At the optB88-vdW level, TiCoCuSn (F-43m) shows a ΔEf of -0.19 eV atom⁻¹.
According to r2SCAN, Ca3MgAs2N6 (P1) has a ΔEf of -0.73 eV atom⁻¹.
At the PET-OMAD-S (machine-learned potential) level, AgTaCu2 (P-6m2, No. 187) shows a ΔEf of 0.17 eV atom⁻¹.
At the HSE06 level, Ta3TiW4 (Cmmm, No. 65) (remark: doubtful: it includes the strain energy of another functional's geometry) shows a ΔEf of -0.02 eV atom⁻¹.
According to vdW-DF-C09, In4Al3Sb3As4 (R3m, No. 160) (remark: doubtful: it includes the strain energy of another functional's geometry) has a ΔEf of -0.17 eV atom⁻¹.
According to LDA, Ti2RuNiAl2 (P-6m2) (remark: doubtful: it includes the strain energy of another functional's geometry) has a ΔEf of -0.51 eV atom⁻¹.
At the PET-OMat-S (machine-learned potential) level, NaGaSe2 (P-3m1, No. 164) shows a ΔEf of -0.72 eV atom⁻¹.
According to PBEsol, CaLaAuCu (Amm2, No. 38) has a ΔEf of -0.44 eV atom⁻¹.
At the OFR2 level, Zr2NbC2N (P-3m1, No. 164) shows a ΔEf of -1.29 eV atom⁻¹.
According to vdW-DF-cx, SrPdAg4 (P-6m2, No. 187) has a ΔEf of -0.27 eV atom⁻¹.
At the PET-MAD-S 1.6 (machine-learned potential) level, BaZn3Si (R3m, No. 160) shows a ΔEf of -0.09 eV atom⁻¹.
According to r2SCAN+SOC, Ga5N2Sb3 (Imm2, No. 44) (remark: doubtful: it includes the strain energy of another functional's geometry) has a ΔEf of -0.06 eV atom⁻¹.
According to r2SCAN+rVV10, LaNiAuGa (R3m, No. 160) has a ΔEf of -0.57 eV atom⁻¹.
According to SevenNet-l3i5 (machine-learned potential), Hf2Nb5 (R-3m) (remark: doubtful: it relaxed to a cell whose proportions differ from the given one's by over 8%) has a ΔEf of 0.05 eV atom⁻¹.
According to MS0, WSe3 (Imma) has a ΔEf of 0.04 eV atom⁻¹.
According to PBEsol, Pb2Hg3Te5 (I-4m2, No. 119) has a ΔEf of -0.09 eV atom⁻¹.
According to MACE-MPA-0 (machine-learned potential), MoVS3Se (P3m1, No. 156) (remark: doubtful: it includes the strain energy of another functional's geometry) has a ΔEf of -0.80 eV atom⁻¹.
According to r2SCAN+D3(BJ)-ATM, Ba2O5I (C2, No. 5) has a ΔEf of -1.83 eV atom⁻¹.
At the r2SCAN level, InAl5P6 (R3, No. 146) shows a ΔEf of -0.68 eV atom⁻¹.
At the TM level, ScInN2 (R3m, No. 160) shows a ΔEf of -0.79 eV atom⁻¹.
At the optB86b-vdW level, Cs2Li2HfSe4 (C222, No. 21) (remark: doubtful: it includes the strain energy of another functional's geometry) shows a ΔEf of -1.38 eV atom⁻¹.
According to MACE-MPA-0 (machine-learned potential), TaPd2In (P4/mmm) has a ΔEf of -0.37 eV atom⁻¹.
At the PET-MAD-S 1.6 (machine-learned potential) level, Zr3TaCN3 (Amm2, No. 38) shows a ΔEf of -1.58 eV atom⁻¹.
At the PBEsol level, Y2HfP3 (P-3m1, No. 164) shows a ΔEf of -1.58 eV atom⁻¹.